First-principles data

Crystal	Space group	Functional	Result
tetragonal Ba$_{2}$GeO$_{4}$ (barium orthogermanate)	I4/mmm, No. 139	HSE06 hybrid DFT	calculated E$_{g}$ (direct) 4.636 eV
CsRbNa2ZrTiO6	Amm2	r2SCAN+D3(BJ)	⟨ε$_{∞}$⟩ 3.191; direction-averaged n(0) 1.786